Calculated properties

| compound | symmetry | system | method | result |
|---|---|---|---|---|
| AlCZr2 | #166 | - | TM | density of states within about 0.4 eV of the Fermi level 0.398 states/eV per atom |
| stibioclaudetite (AsO3Sb) | - | substitutional zinc on the antimony site, 1 out of 8 | r²SCAN+D3(BJ) | substitution energy 1.89 eV |